First-principles data

1. regular near-interface Si-N bond for nitrided SiO2 on polar-face 4H-SiC, 1.2 Å into the 4H-SiC from interface 2, the C face, (000-1), of 4H-SiC against nitrided SiO2, total charge 0, reaction: Si-N + H2 → Si-H + H-N: HSE06 + transition-state theory with a kT/h prefactor (remark: one path at one site in one model; not checked against measurements) common logarithm of the forward rate coefficient in s⁻¹, with zero-point correction, at 125 °C -9.6, common logarithm of the forward rate coefficient in s⁻¹, with zero-point correction, at 400 °C -0.2, base-10 logarithm of the reverse rate constant (s⁻¹) including zero-point energy at 125 °C 5.2, base-10 logarithm of the reverse rate constant (s⁻¹) including zero-point energy at 400 °C 8.6
2. hexagonal zirconium (Zr) (space group P63/mmc), Zr vacancy at the pure-edge prismatic dislocation with an ⟨a⟩ Burgers vector, slip vector 1/3⟨11-20⟩, slip plane (1-100), dislocation line parallel to [0001], linear defect density 1 per 10.2 Å: r2SCAN on PBEsol geometries (remark: this method missed its lab check in other metals) defect–dislocation binding energy, positive for attraction 1.96 eV
3. wurtzite gallium nitride (space group P63mc), Si_Ga-Mn_Ga associate, charge +1, spin 2, about Cs symmetry, nucleus: Ga with 4 N at 1.94 to 1.96 Å, 3.16 Å from the atom with the most spin, mean of 2 alike: PBEsol on HSE06 geometries (remark: the isotropic part lacks core polarization) isotropic hyperfine parameter a(⁶⁹Ga) 18.5 MHz, b(⁶⁹Ga) (axial hf term, A∥ = a + 2b) 1.06 MHz
4. solid Fe(C5Me5)(C4H4N) (C4H4N has SMILES c1cc[n-]c1), molecular crystal, P21/c, Z = 4 (primitive cell), ordered model of the disordered structure: rev-vdW-DF2 (remark: this method missed its lab check on differences between like compounds; melting and decomposition are ignored; this method overstates metal-organics' vapor pressures, on average over tenfold; this functional's sublimation energies depend on the pseudopotentials) decadic logarithm of the saturation pressure p_sat in Pa at 25 °C -0.8, decadic logarithm of the saturation pressure p_sat in Pa at 50 °C 0.5, decadic logarithm of the saturation pressure p_sat in Pa at 100 °C 2.6, decadic logarithm of the saturation pressure p_sat in Pa at 150 °C 4.1, equilibrium sublimation temperature at p = 1 Torr 361 K
5. amorphous Ga-Zn-O with Ga:Zn = 2:1, Zn atom (bonded to 4 O; to 3 O without the defect; 3.80 Å from the defect) at interstitial H (charge -1; as a hydroxyl; nearest metals Ga at 2.4 Å, Ga at 2.4 Å, Ga at 2.7 Å, Zn at 2.8 Å and Ga at 3.1 Å): LAK on r2SCAN geometries (remark: such values missed their lab check; a learned potential made the glass; metals trap two of the electrons; includes a lasting rearrangement of the glass) ⁶⁷Zn NQCC (C_Q) 20.3 MHz
6. ordered Hf0.5Zr0.5O2 (space group Pc), V_O-Sc_Hf associate, polar orthorhombic phase, Hf and Zr in alternate (001) planes, charge 0, spin 1/2, on the O site with 2 Hf and 1 Zr at a mean 2.11 Å, about C1 symmetry, nucleus: O with 1 Hf at 2.03 Å, 1 Zr at 2.13 Å and 1 Sc at 2.14 Å, 3.15 Å from the atom with the most spin: r2SCAN on HSE06 geometries electric quadrupole interaction constant eQV_zz/h of O-17 0.74 MHz, spin density integrated over the atom's Voronoi cell 0.040 electrons
7. an Al vacancy near the interface of pseudomorphic Al0.25Ga0.75N on GaN(0001), 6.1 Å into the Al0.25Ga0.75N from interface 2, the N face, (000-1), of GaN against Al0.25Ga0.75N, at a site bonded to 4 N, Fermi level at the VBM of GaN, against fcc Al: DFT-r2SCAN (remark: one site in one model; not converged with the cell's size; not checked against measurements) formation energy of the -3 charge state 13.17 eV
8. amorphous In-Ga-O with In:Ga = 2:1, In atom (bonded to 5 O; to 6 O without the defect; 3.67 Å from the defect) at interstitial H (charge -1; as a hydroxyl; nearest metals In at 2.4 Å, In at 2.5 Å, In at 2.5 Å, In at 2.6 Å and Ga at 3.0 Å): LAK on r2SCAN geometries (remark: such values missed their lab check, which had only other elements; a learned potential made the glass; metals trap two of the electrons, and in HSE06 such forms are almost never as stable as charge +1; includes a lasting rearrangement of the glass) ¹¹⁵In NMR quadrupolar coupling parameter C_Q 208 MHz
9. diffusion of the interstitial N along the coincidence interface of tetragonal MoSi2(110) with β-Si3N4(0001), surface cell ratio 3:1, misorientation 29.9°, ε1 = 3.1% and ε2 = 2.8% in Si3N4: DFT-r2SCAN (remark: this method missed its lab check; an idealized interface) migration barrier along [-111] 2.43 eV, in-plane hopping barrier perpendicular to [-111] 2.43 eV, excess migration barrier over bulk for the easiest direction 1.47 eV, migration barrier in the easiest direction minus the bulk's, plus the segregation energy -3.08 eV
10. SiH3SiHSiH3 adsorbate on the Si-terminated (011) surface of IrSi (axis setting b < a < c) precovered with 8.9 Cl atoms per nm², cell cross-section 1.57 nm^2: rev-vdW-DF2 (remark: the layer rearranges into a higher form than its reference, and a lower one may exist) Bader charge on the adsorbate (net) 0.43 e, ΔWF on adsorption -0.44 eV, highest harmonic vibrational frequency of the adsorbate 2190 cm-1
11. 4H-SiC(0001), with one OH on each top Si atom, ordered monolayer of the aminosilane C16H37NSi (O-H* + R-SiMe2(NMe2) → O-SiMe2R* + HNMe2, R = dodecyl), 2.44 molecules per nm², 1 per cell: BEEF-vdW on rev-vdW-DF2 geometries (remark: this kind of calculation missed its lab check; on the hexagonally stacked one of this polytype's two terraces; such changes were mostly too negative; the uncoated slab has two close forms, which differ in work function) work function shift ΔΦ on coating (vacuum-level step, excluding band bending) -0.18 eV
12. additional Ar atom in a-Ru50Ta50, in one cell, at the highest saddle of the easiest endless path, with nearby atoms Ru 2.32, Ta 2.34, Ru 2.39, Ta 2.70 Å away, without zero-point energy: DFT-r2SCAN (remark: not checked against measurements; for H in metallic glasses such barriers are mostly above the measured ones; a learned potential made the glass) permeation barrier per Ar atom with respect to Ar gas 9.00 eV
13. surface of amorphous HfO2, initially bare, where 7.5 O per nm² are each replaced by 2 F, recoil ejection of HfF from the surface, 8.571 eV recoil of HfF as a whole along the outward surface normal, 6 Hf-F bonds to the surface, Hf 1.82 Å below the highest atom, 1.19 nm² cell, 0 K, single trajectory, departing fragment = kicked atoms plus any ligands still attached, minus any atoms that broke away: r2SCAN molecular dynamics (remark: may be off, as the trajectory didn't conserve energy well; a learned potential made the glass) maximum force holding the departing fragment back 6.32 eV/Å, rise of the departing fragment at the greatest force 1.05 Å
14. GaAlAs2 (space group P-4m2) in which Cd replaces 3.12% of the Al atoms (3.4×10²⁰ cm⁻³), ordered alloy phase, periodic dopants in the neutral charge state, undoped r2SCAN lattice vectors, spin-orbit effects omitted: LAK on r2SCAN geometries (remark: not checked against measurements) energy of the Γ valley above the CBM (undoped) 0.144 eV, doping-induced change in the conduction valley offset E_Γ − E_c -0.006 eV, conduction valley energy at k = 0.94·M (from Γ) relative to the CBM in the undoped host 0.248 eV, change on doping in the energy of the conduction valley at 0.94 of the way from Γ to M relative to the band edge 0.011 eV
15. rutile GeO2 (P42/mnm) with Zr/(Zr+Ge) = 6.25% (2.2×10²¹ cm⁻³), neutral dopants on a regular lattice, r2SCAN cell of the dopant-free crystal, SOC off: LAK on r2SCAN geometries (remark: not checked against measurements) Ω_cell × rms electron–dopant matrix element M_kk′ for k and k′ 0.90 Å⁻¹ apart at 1.89 eV from the band edge 14 eV Å³
16. hexagonal lanthanum oxide (space group P-3m1), Hf_La-Hf_La associate, charge +1, spin 1/2, about C1 symmetry, nucleus: Hf with 5 O at 2.02 to 2.12 Å, part of the defect and with the most spin: DD-PBE0 on HSE06 geometries (remark: this charge is never the stable one) spin density integrated over the atom's Voronoi cell 0.126 electrons